Within DFT (r2SCAN), a neutral Ga vacancy in Sr3Au4Ga4 (Immm) is found to have a ΔM$_{tot}$ per vacancy of 0.00 μB.
Within DFT (r2SCAN), a neutral $\mathrm{v_{Ga}}$ center in Hf$_2$GaC (P6$_3$/mmc) is found to have a ΔM$_{tot}$ per vacancy of 0.00 μB.
Within DFT (r2SCAN), a neutral $\mathrm{Va_{O}}$ center in Y$_2$AlVO$_6$ (P2$_1$/c) is found to have a ΔM$_{tot}$ per vacancy of 0.00 μB.
A neutral $\mathrm{v_{La}}$ center in LaAg$_2$Zn$_3$ (P6/mmm) was studied in DFT (r2SCAN), where its ΔM$_{tot}$ per vacancy equals 0.00 μB.
Within DFT (r2SCAN), a neutral $\mathrm{Va_{Ga}}$ center in V$_8$GaC$_4$ (C2/m) is found to have a ΔM$_{tot}$ per vacancy of 0.00 μB.
Within DFT (r2SCAN), a neutral $\mathrm{v_{O}}$ center in mullite-type Bi$_2$Ga$_4$O$_9$ is found to have a ΔM$_{tot}$ per vacancy of 0.00 μB.
Within DFT (r2SCAN), a neutral $\mathrm{v_{O}}$ center in ilmenite cadmium metastannate (R$\bar{3}$) is found to have a ΔM$_{tot}$ per vacancy of 0.00 μB.
A neutral $\mathrm{v_{N}}$ center in KHf$_2$N$_3$ (Cmcm) was studied in DFT (r2SCAN), where its ΔM$_{tot}$ per vacancy equals 0.00 μB.
Within r2SCAN+rVV10, a neutral Te vacancy in defect chalcopyrite CdGa2Te4 (I-4) is found to have a ΔM$_{tot}$ per vacancy of 0.00 μB.
Within DFT (r2SCAN), a neutral $\mathrm{v_{Sc}}$ center in monoclinic wolframite scandium orthoniobate is found to have a ΔM$_{tot}$ per vacancy of 1 μB.
Within r2SCAN+rVV10, a neutral O vacancy in Pb2TeO5 (C2/c) is found to have a ΔM$_{tot}$ per vacancy of 0.00 μB.
A neutral $\mathrm{v_{Zn}}$ center in LuZn$_3$N$_3$ (P6$_3$/mmc) was studied in DFT (r2SCAN), where its ΔM$_{tot}$ per vacancy equals 0.00 μB.
Within DFT (r2SCAN), a neutral O vacancy in Co2AlO4 (Imma) is found to have a ΔM$_{tot}$ per vacancy of 0.00 μB.
Within DFT (r2SCAN), a neutral $\mathrm{v_{Cu}}$ center in Cu$_2$ZnGeTe$_3$S (Cm) is found to have a ΔM$_{tot}$ per vacancy of 0.00 μB.
A neutral $\mathrm{v_{O}}$ center in Cu$_2$Nb$_8$O$_{21}$ (C2/m) was studied in DFT (r2SCAN), where its ΔM$_{tot}$ per vacancy equals 0.00 μB.
A neutral $\mathrm{v_{Se}}$ center in BiScSe (Pnma) was studied in DFT (r2SCAN), where its ΔM$_{tot}$ per vacancy equals 0.00 μB.
Within DFT (r2SCAN), a neutral $\mathrm{v_{S}}$ center in LiAuS (Fddd) is found to have a ΔM$_{tot}$ per vacancy of 0.00 μB.
Within r2SCAN+rVV10, a neutral $\mathrm{v_{S}}$ center in RbHf$_4$S$_8$ (R$\bar{3}$m) is found to have a ΔM$_{tot}$ per vacancy of 0.00 μB.
Within DFT (r2SCAN), a neutral $\mathrm{v_{Ca}}$ center in CaAlO(BO$_3$) (Ccc2) is found to have a ΔM$_{tot}$ per vacancy of 0.00 μB.
A neutral $\mathrm{Va_{O}}$ center in VSiO$_3$ (C2/c) was studied in DFT (r2SCAN), where its ΔM$_{tot}$ per vacancy equals 0.00 μB.
A neutral $\mathrm{v_{Au}}$ center in Gd$_2$AuGe (Amm2) was studied in DFT (r2SCAN), where its ΔM$_{tot}$ per vacancy equals 0.91 μB.
A neutral $\mathrm{v_{Te}}$ center in Al$_2$GeTe (I$\bar{4}$2d) was studied in DFT (r2SCAN), where its ΔM$_{tot}$ per vacancy equals 0.00 μB.
A neutral $\mathrm{v_{Te}}$ center in Cd$_3$InSbTe$_3$ (R3m) was studied in r2SCAN+rVV10, where its ΔM$_{tot}$ per vacancy equals 0.00 μB.
A neutral $\mathrm{v_{Ge}}$ center in stannite Cu$_2$HgGeTe$_4$ was studied in r2SCAN+rVV10, where its ΔM$_{tot}$ per vacancy equals 0.00 μB.